First-principles data

1. LaRhNiSnAs [P4/nmm], (100) surface, 4.3 Å film: DFT (LDA) calculated band gap 0.0 eV
2. BiSeCl [No. 62]: GW (G0W0 from PBE) calculated band gap 2.4 eV
3. Bi2Rh2Sr [No. 11], (010) slab, film thickness 9.5 Å: TM calculated band gap 0.0 eV
4. Ba2Mg2AsPO [Cmcm]: M06-SX calculated band gap 1.0 eV
5. Bi2AgSbTe4 [No. 139]: OFR2 calculated band gap 0.0 eV
6. Zn2Au2La [No. 139], (100) slab, film thickness 8.2 Å: BEEF-vdW calculated band gap 0.0 eV
7. Al3Ga2Sb5 [No. 119], (100) slab, film thickness 6.5 Å: DFT (PBEsol) calculated band gap 0.0 eV
8. Pt3VS4Se4 [No. 6], free-standing 2D crystal, 1-layer slab: HSE06+D3 calculated band gap 1.1 eV
9. IrTiHf2O8, slab cut parallel to the (010) plane, thickness ≈ 10 Å, indexed as {110} in the underlying tetragonal cell, S substituted for the outermost O: TM calculated band gap 0.0 eV
10. BiLa2S [No. 166], (10-10) slab, film thickness 7.6 Å: hybrid DFT (HSE06) calculated band gap 0.0 eV
11. ullmannite-type BiIrTe, (001) slab, film thickness 6.5 Å: hybrid DFT (HSE06) calculated band gap 0.8 eV
12. Ir3Mo2Si4 [No. 44]: BEEF-vdW calculated band gap 0.0 eV
13. Zr2HfC3, slab cut parallel to the (10-10) plane, t_film ≈ 11 Å, surface ∥ parent {211}_cubic: DFT (PBEsol) calculated band gap 0.0 eV
14. NbAuSe2 [P63/mmc]: HSE12s+SOC calculated band gap 0.0 eV
15. B4C2SeS [I-4]: AM05 calculated band gap 0.9 eV
16. Ag3Ti2 [No. 129]: PBEsol+DMFT calculated band gap 0.0 eV
17. Pd2Rb3CsSe4 [No. 8]: hybrid DFT (HSE06) calculated band gap 1.8 eV
18. Cs3Rb2CuBi2 [R-3m]: PBE0 calculated band gap 1.6 eV
19. CoPS [Pmn21]: GW (G0W0 from r2SCAN) calculated band gap 1.1 eV [experimental value: CoPS (pyrite-type derivative, tetragonal): band gap 0.4 eV (298 K)]
20. Mo2Ge3 [C2/m]: hybrid DFT (HSE06) calculated band gap 0.0 eV
21. Al3InP3As [No. 8]: GW (G0W0 from r2SCAN) calculated band gap 2.2 eV
22. CrTi5N6 [No. 12], (010) slab, film thickness 4.4 Å: hybrid DFT (HSE06) (remark: not the ground state) calculated band gap 0.0 eV
23. LaAg3Al [I4mm], (100) surface, 6.4 Å film: hybrid DFT (HSE06) calculated band gap 0.0 eV
24. WTi2ZrC4 [No. 12]: hybrid DFT (HSE06) calculated band gap 0.0 eV